First-principles data

Crystal; Space group; System; Functional; Remark; Substitution energy [eV]
Li7TaO6 (lithium tantalum oxide); #146; As(Li) center (site 1 of 3), 1 in 14; PET-OMat-S (machine-learned potential); -; 5.68
intermetallic Mg5PdZn2; #69; Co(Pd) center, 1 in 8; SevenNet-0 (machine-learned potential); doubtful; 2.26
InGa2AlAs4 (indium gallium aluminum arsenide); #25; Fe(Ga) center (site 1 of 2), 1 in 8; WC; doubtful: it includes the strain energy of another functional's geometry; 1.96
BeCdGe2As4; #82; Al(Cd) center, 1 in 5; HSE06 hybrid DFT; doubtful: it includes the strain energy of another functional's geometry; -0.07
LaRu2Sb2 (lanthanum ruthenium antimonide); #67; Pt(Ru) center (5-fold site), 1 in 12; DFT (PBEsol); -; -1.29
Nb3CrAl2C2 (niobium chromium aluminum carbide); #156; Zn(Al) center (15-fold site), 1 in 8; r2SCAN meta-GGA; -; 0.56
Fe5Ge3; P63/mcm; Co substituting for Fe (8-fold site), 1 in 20; PET-OMat-S (machine-learned potential); -; -0.05
YPd5Si (yttrium palladium silicide); #123; Cu(Pd) center (12-fold site), 1 in 20; r2SCAN+rVV10; -; 1.21
Mg2VRh5B2 (magnesium vanadium rhodium boride); #127; Ti(V) center, 1 in 4; r2SCAN+rVV10; -; -1.05
ZrPdSi; Pnma; Cd substituting for Pd, 1 in 8; DFT-LDA; doubtful: it includes the strain energy of another functional's geometry; 2.20
intermetallic RhCo3Al4; #123; Ni(Rh) center, 1 in 4; SevenNet-0 (machine-learned potential); -; 0.93
SnB2TiO6; #148; Bi(Ti) center, 1 in 4; r2SCAN+rVV10; doubtful: the cells may differ in a second way, such as a distortion that only some of them made, so their differences needn't come from the stated change; 6.58
intermetallic ZrCo5; #216; Cu(Co) center (16-fold site), 1 in 20; SevenNet-0 (machine-learned potential); -; 0.12
BaPdZn2; R3m; Hg substituting for Zn (site 2 of 2), 1 in 16; DFT-LDA; doubtful: it includes the strain energy of another functional's geometry; -0.25
Ti2Ni3Si4 (titanium nickel silicide); #14; Hf(Ti) center, 1 in 8; r2SCAN-L; doubtful: it includes the strain energy of another functional's geometry; -0.19
Cu2ZnSiS2Te2; #42; Cl(S) center, 1 in 8; r2SCAN+D4; -; 0.77
ordered HgS0.5Te0.5; #122; I(S) center, 1 in 8; DFT-LDA; doubtful: it includes the strain energy of another functional's geometry; 0.11
Th3N4 (thorium nitride); #166; Y(Th) center (4-fold site), 1 in 21; HSE06 hybrid DFT; doubtful: it includes the strain energy of another functional's geometry; 1.94
Al2C; P63/mmc; Pb substituting for Al, 1 in 36; r2SCAN meta-GGA; -; 3.09
Ba5Ga5Sn; P-6m2; Y substituting for Ba (14-fold site), 1 in 15; DFT-LDA; doubtful: it includes the strain energy of another functional's geometry; 0.33
GaSe; P-6m2; Be substituting for Se (site 1 of 2), 1 in 16; HSE06+D3(BJ); doubtful: it includes the strain energy of another functional's geometry; 4.86
NiB (nickel boride); #63; Se(B) center, 1 in 12; HSE06 hybrid DFT; -; 4.30
wadsleyite (Mg2SiO4); Imma; B substituting for Si, 1 in 4; MACE-MPA-0 (machine-learned potential); -; 3.09
Rb2Mg3GeP4; #21; C(P) center, 1 in 16; DFT (PBEsol); -; 3.58